First-principles data

alpha-Al2O3 [R-3c], Si on Al's site next to Y on Al's site, charge 0, spin 1/2, about C3 symmetry, nucleus: Al with 6 O at 1.79 to 2.00 Å, 3.76 Å from the atom with the most spin, mean of 3 alike by HSE06 (remark: this charge is never the stable one) => ²⁷Al C_Q -5.49 MHz, EFG asymmetry (V_xx − V_yy)/V_zz 0.83, atomic spin population (Voronoi partitioning) 0.003 electrons, PAW-sphere s spin population of the atom 0.001 electrons, p-orbital spin population in the atom's PAW sphere 0.001 electrons, atomic d spin population ρ_d (PAW sphere) 0.001 electrons
aluminum nitride, Hf_Al–Ti_Al center, charge -1, spin 3/2, about C1 symmetry, nucleus: Al with 4 N at 1.85 to 1.92 Å, 2.93 Å from the atom with the most spin by HSE06 (remark: the ground state is unsure) => ²⁷Al C_Q -4.38 MHz, EFG asymmetry (V_xx − V_yy)/V_zz 0.63, atomic spin population (Voronoi partitioning) 0.114 electrons, PAW-sphere s spin population of the atom 0.001 electrons, p-orbital spin population in the atom's PAW sphere 0.011 electrons, atomic d spin population ρ_d (PAW sphere) 0.015 electrons